Calculated properties

crystal	space group	case	theory	result
α-AgAlO₂	-	biaxial ε_∥ = -0.8%, (0001) plane	OFR2	energy relative to the unstrained cell 1.805 meV/atom; mean in-plane stress, positive in tension -3.110 GPa
Zn₂STe	P3m1, #156	+1.5% [0001] uniaxial strain	Stillinger-Weber (force field)	energy relative to the unstrained cell 1.625 meV/atom; uniaxial stress, positive in tension 1.434 GPa
Rh7Ga	Fm-3m	+2.4% uniaxial strain along [001]	GFN1-xTB (tight binding)	energy relative to the unstrained cell 4.851 meV/atom; uniaxial stress, positive in tension 4.118 GPa
GaTaO₄	Cmmm, #65	+3% [010] uniaxial strain	DFT-PBEsol	energy relative to the unstrained cell 5.928 meV/atom; uniaxial stress, positive in tension 5.790 GPa
Sc₂ZnGeN₄	I4̄, #82	+2.4% biaxial strain parallel to (110), zero out-of-plane strain	DFT-PBEsol	energy relative to the unstrained cell 15.44 meV/atom; mean in-plane stress, positive in tension 7.744 GPa
BaSr3O4	Pm-3m	-2% biaxial strain in the (001) plane	DFT-PBEsol	energy relative to the unstrained cell 9.572 meV/atom; mean in-plane stress, positive in tension -4.319 GPa
Ga₃P₂As	P3m1, #156	biaxial ε_∥ = -1.5%, (0001) plane	PBEsol+D3(BJ)	energy relative to the unstrained cell 5.787 meV/atom; mean in-plane stress, positive in tension -3.009 GPa
Ag₂Cu₂TiTe₄	I4̄2m, #121	biaxial ε_∥ = -0.75%, (001) plane	r2SCAN+rVV10	energy relative to the unstrained cell 0.584 meV/atom; mean in-plane stress, positive in tension -0.482 GPa
2H-GaAs	-	biaxial ε_∥ = -1%, (112̄0) plane	DFT-PBEsol	energy relative to the unstrained cell 2.333 meV/atom; mean in-plane stress, positive in tension -1.549 GPa
PtAu₅	Cmmm, #65	-3.6% biaxial strain parallel to (100), zero out-of-plane strain	EAM (force field)	energy relative to the unstrained cell 46.59 meV/atom; mean in-plane stress, positive in tension -13.00 GPa
Sc₃InN₄	I4/mmm, #139	-1% [001] uniaxial strain	DFT-PBEsol	energy relative to the unstrained cell 1.178 meV/atom; uniaxial stress, positive in tension -3.175 GPa
RbScTe₂	P6₃/mmc, #194	biaxial ε_∥ = +1.6%, (0001) plane	DFT-PBEsol	energy relative to the unstrained cell 3.164 meV/atom; mean in-plane stress, positive in tension 0.947 GPa
HfPtS₄	P3̄m1, #164	biaxial ε_∥ = +1%, (0001) plane	SevenNet-0+D3(BJ) (machine-learned potential)	energy relative to the unstrained cell 1.818 meV/atom; mean in-plane stress, positive in tension 1.493 GPa
alpha-PbO2-type TiO₂	-	-1.5% biaxial strain parallel to (001), zero out-of-plane strain	DFT (LDA)	energy relative to the unstrained cell 7.850 meV/atom; mean in-plane stress, positive in tension -8.752 GPa
SrY2F8	C2/m	-1% uniaxial strain along [001]	rev-vdW-DF2	energy relative to the unstrained cell 0.569 meV/atom; uniaxial stress, positive in tension -1.350 GPa
Sn₄Se₃Te	R3̄m, #166	biaxial ε_∥ = -0.75%, (0001) plane	HISS	energy relative to the unstrained cell 0.782 meV/atom; mean in-plane stress, positive in tension -0.526 GPa